Calculated properties

When Ga2SeS [R3m] is calculated with DFT (r2SCAN), the magnetization M is 0.00 μB per atom. When Li2MgMn3GeAs2 [No. 129] is calculated with DFT (r2SCAN), the density is 4.52 g cm⁻³, the decomposition energy (negative if stable) is 38 meV/atom, the cohesive energy per atom is 3.24 eV/atom and the total density of states (TDOS) at E_F is 0.15 per eV per atom. We ran r2SCAN+rVV10 on SnBNSe [No. 4] and found that its average volume per atom is 20.3 Å^3/atom. We ran r2SCAN+rVV10 on NaCa2SbO [No. 123] and found that its formation energy is -1.88 eV/atom.